DFT results

compound; system; functional; remark; result
Pca2₁ Hf0.25Zr0.75O2 with 6.25% Al on cation sites, compensated by vacancies on 1.56% of O sites; stress-free, one quasi-random Zr23Hf7Al2O63 cell; r²SCAN; not checked against measurements; "cell parameter a 5.269 Å; cell parameter b 5.043 Å; c 5.074 Å"
Si–N bond cleavage in SiF3-NHSi(CH3)3 (a cluster model of SiCN) by HF together with H3O⁺ in aqueous solution; 3 further explicit waters, etchant at 1 mol/L, its parts already together, associative path; LC-ωPBE-D3(BJ)/SMD//B3LYP-D4; "this method missed its lab check; another path, with a much lower barrier, may be taken instead; ωB97M-V's Si-N barriers are far below those from measured etch rates"; "Δ‡G at 25 °C (greatest increase from the reactants or any preceding local minimum, counting those off the path) 75.9 kJ mol⁻¹; log10 of the Eyring rate constant per bond (s⁻¹) at 25 °C and 1 M preassociated etchant -0.5"
pristine Ru(0001) slab; band of the rock of CH3 bonded to three Ru (2 modes per cell) at the reacting site after the step NMe2* → NMe* + CH3* (earlier: NMe2 is adsorbed alone), 1.0 nm² cell; rev-vdW-DF2; "not checked against measurements; the product may have lower forms"; infrared intensity per cell for polarization perpendicular to the surface 0.0 km/mol
amorphous In-Ga-Zn-O (In:Ga:Zn = 2:1:3); "Zn atom (with a share of the trapped electrons; neighbours O at 1.92, 2.02 and 2.05 Å; nearest metal In at 2.55 Å; 6.4 Å from the defect) at an O vacancy holding one H (charge -1; as H on metal; the missing O was bonded to 3 In and 1 Zn; nearest metals In at 2.0 Å, Zn at 2.4 Å, In at 2.4 Å, In at 2.5 Å and Zn at 2.9 Å)"; LAK on r2SCAN geometries; "such values missed their lab check; a learned potential made the glass; metals trap two of the electrons, and in HSE06 such forms are almost never as stable as charge +1; includes a lasting rearrangement of the glass; the sign means little, as η is near 1"; "C_Q (e²qQ/h) of ⁶⁷Zn -20.6 MHz; ηQ 0.98"
(V_O + 2H) defect near the interface of SiO2 on the polar surfaces of GaN; 1.4 Å into the amorphous SiO2 from interface 2, the N face, (000-1), of GaN against SiO2; HISS; "one site in one model; includes a wider rearrangement of the stack; the passivant doesn't stay bonded at the defect; a nearby site is lower; a lower state of another sort isn't counted; not checked against measurements"; binding energy relative to 2 free H atoms (positive if bound), Fermi level at the VBM of GaN 7.28 eV
first transition state in the aqueous cleavage of the Si-Si bond of SiH2F-SiH3 (a cluster model of silicon) by water (helped by NH3); "3 further explicit waters, etchant at 1 mol/L, associative path; at this point: Si-O forms and 2 H transfers"; B3LYP-D4/C-PCM; -; "Si–Si distance to the leaving group 2.357 Å; magnitude of the imaginary wavenumber 586 cm⁻¹; length of the partially formed Si-O bond 1.959 Å; forming bond–leaving group bond angle 93 degrees"
product complex of the gas-phase ligand exchange Cu(iPr-amd) + SiH2I2 → CuI + SiH2IN(C(CH3)(NCH(CH3)2))(CH(CH3)2); "singlet; iPr-amd: N,N'-diisopropylacetamidinate"; r2SCAN-D4//ωB97X-D3(BJ); not checked against measurements; enthalpy at 298 K with respect to the infinitely separated reactants -271.5 kJ mol⁻¹
ZrO2 + 6.25 at.% Sc + 6.25 at.% V (cation basis), orthorhombic Pbca, antipolar; stress-free, one quasi-random Zr28Sc2V2O64 cell; r²SCAN; not checked against measurements; "smallest pseudocubic lattice constant 5.014 Å; median of the three pseudocubic lattice parameters 5.077 Å; longest edge of the pseudocubic cell 5.240 Å"